Calculated properties

compound & space group & system & functional & remark & enthalpy of formation [eV per atom] & lab value \\
\hline
Cd2Sn2Se3Te & C2/m & - & PET-OMat-S+D3(BJ) (machine-learned potential) & - & -0.43 & - \\
GaPd4La & Cmmm & - & DFT-r2SCAN & - & -0.85 & - \\
Pt2Si & Fm-3m & - & PET-OMat-S (machine-learned potential) & - & -0.71 & Pt2Si (I4/mmm): formation enthalpy -213 kJ/mol (298 K) \\
Cd2PbSTe2 & Imm2 & - & DFT-PBEsol & - & -0.32 & - \\
BaAu3Si & P4/nmm & - & SevenNet-0 (machine-learned potential) & - & -0.61 & - \\
Ta3C & Cmcm & - & r2SCAN+rVV10 & doubtful: it includes the strain energy of another functional's geometry & -0.15 & - \\
IrRhPb4 & P4/mmm & - & RPA@r2SCAN & - & 0.03 & - \\
Al2NaS3I & Cm & - & DFT (LDA) & - & -1.20 & - \\
Pt3Pd3Ge8 & P2/m & P2/m order with 100% unlike pairs & PET-OMat-S (machine-learned potential) & - & -0.35 & - \\
Nb3BC3 & Imm2 & - & r2SCAN+SOC & doubtful: it includes the strain energy of another functional's geometry & -0.25 & - \\
PbGeS3 & P-31m & - & rev-vdW-DF2 & - & -0.37 & - \\
Cu3Ba2O5 & Immm & - & DFT-r2SCAN & - & -1.62 & - \\
Ga6NiSr & P4/mmm & - & optB88-vdW & - & -0.39 & - \\
Sb3TeS2 & P-3m1 & - & rev-vdW-DF2 & - & -0.22 & - \\
Nb5Pd2 & I4/mmm & - & MACE-MPA-0 (machine-learned potential) & - & -0.21 & - \\
Ga2AgS3Br & Cm & - & DFT-r2SCAN & - & -0.76 & - \\